Simulation summary

Compound & Symmetry & Case & Theory & Result \\
\hline
TiZr$_{2}$Hf$_{2}$N$_{5}$ & R-3m, No. 166 & - & PET-MAD-S 1.6 (machine-learned potential) & elastic constant C$_{44}$ 175.1 GPa; ν$_{VRH}$ 0.240 \\
wurtzite InN & - & germanium dopant on an indium site (Ge$_{In}$), 1 in 18 & PBEsol & substitution energy -0.38 eV \\